monoclinic HfO2 (P21/c), Ba on Hf's site next to interstitial H, charge 0, spin 1/2, about C1 symmetry, nucleus: Ba with 8 O at 2.39 to 3.22 Å and 1 H at 2.95 Å, part of the defect, 4.43 Å from the atom with the most spin; r2SCAN on HSE06 geometries (remark: this charge is never the stable one); Ba-137 NQCC: -128 MHz; ∫(ρ↑ − ρ↓) dV over the atom's Voronoi cell: 0.024 electrons